First-principles data

With WC, we obtain for Cr₂Ir₅Au in I4/mmm a net magnetic moment of 0.42 μB per atom.

With LDA, we obtain for Zr₂CrN in P3̄m1 a net magnetic moment of 0.00 μB per atom.

With BLYP, we obtain for FeMn₂CoAl₂ in I4/mmm a net magnetic moment of 1.34 μB per atom.

With r²SCAN, we obtain for Mn₃ZnN antiperovskite a net magnetic moment of 2.06 μB per atom.